DFT results

Y on Hf's site (2.9 Å into the monoclinic HfO2(001) from the electrode's outer plane; nearest its centre are Y at 0.0 Å, O at 2.2 Å and O at 2.2 Å) in a stack of monoclinic HfO2(001) between Ti3AlC(001) electrodes was studied in PBEsol on r2SCAN geometries (remark: atoms' shifts narrowly missed their lab check; one small model of the interface; the stack's own moments are left out), where its defect-induced Hf 4f XPS binding energy shift in the initial-state approximation for the one atom of the higher-valued of 2 types located 3.4 Å from the center of the defect equals -0.06 eV, its initial-state contribution to the defect-induced Al 2p binding-energy shift of an atom 3.4 Å from the defect's center equals -0.06 eV, its initial-state contribution to the defect-induced Hf 4f binding-energy shift of an atom 3.5 Å from the defect's center equals -0.12 eV, its initial-state contribution to the defect-induced Hf 4f binding-energy shift of an atom 3.6 Å from the defect's center equals -0.10 eV, its initial-state contribution to the defect-induced Hf 4f binding-energy shift of an atom 3.7 Å from the defect's center equals 0.00 eV and its initial-state contribution to the defect-induced O 1s binding-energy shift of an atom 3.7 Å from the defect's center equals -0.02 eV.
An O vacancy with 2 N in place of 2 O beside it (charge +6; 1.3 Å into the amorphous In2O3 from the interface; nearest its centre are O at 2.1 Å, In at 2.3 Å and O at 2.4 Å) in a stack of a-HfO2/a-In2O3 stack was studied in PBEsol on HSE06 geometries (remark: atoms' shifts narrowly missed their lab check; one small model of the interface; includes a wider rearrangement of the stack; an unsure alignment; atoms move off their sites), where its initial-state contribution to the defect-induced Hf 4f binding-energy shift of an atom 4.5 Å from the defect's center equals 0.30 eV, its initial-state contribution to the defect-induced O 1s binding-energy shift of an atom 4.5 Å from the defect's center equals 0.52 eV, its initial-state contribution to the defect-induced O 1s binding-energy shift of an atom 4.7 Å from the defect's center equals 4.40 eV, its initial-state contribution to the defect-induced O 1s binding-energy shift of an atom 5.2 Å from the defect's center equals 0.17 eV, its initial-state contribution to the defect-induced O 1s binding-energy shift of an atom 5.6 Å from the defect's center equals 0.38 eV and its initial-state contribution to the defect-induced In 3d binding-energy shift of an atom 5.6 Å from the defect's center equals 1.17 eV.